crystal & symmetry & method & reflectivity (450 nm) [%] & reflectivity (550 nm) [%] & reflectivity (633 nm) [%] & reflectivity (650 nm) [%] \\
\hline
InCu3Ni2 & P6/mmm & r2SCAN & 55 & 51 & 52 & 53 \\
In2Pt2RhY3Ge & Amm2 & r2SCAN & 48 & 47 & 47 & 48 \\
BaCu2Sn & R-3m & r2SCAN & 41 & 46 & 50 & 49 \\
LaSbS & P4/nmm & r2SCAN+rVV10 & 28 & 36 & 42 & 43 \\
CuRh2Ni & P4mm & r2SCAN & 70 & 74 & 76 & 76 \\
SnGa2InBa & Imm2 & r2SCAN & 64 & 60 & 59 & 59 \\
Pt3La & R-3m & r2SCAN & 56 & 58 & 61 & 61 \\
Zn9Rh2Sr & I4_1/amd & r2SCAN & 60 & 60 & 62 & 63 \\